Calculated properties

## LuScSeS in #160
r²SCAN results
E_form: -1.96 eV per atom

## CaLaN₃ in #63
r²SCAN results
crystal density: 4.73 g/cm³
energy relative to competing phases: 29 meV atom⁻¹
cohesive energy of the solid: 5.05 eV per atom
DOS at EF: 0.06 per eV per atom

## In₂TiO₅ in #62
r2SCAN+rVV10 results
net magnetization: 0.00 Bohr magnetons per atom

## SF₆(21-31) in #164
r2SCAN+rVV10 results
specific surface energy: 0.12 J/m2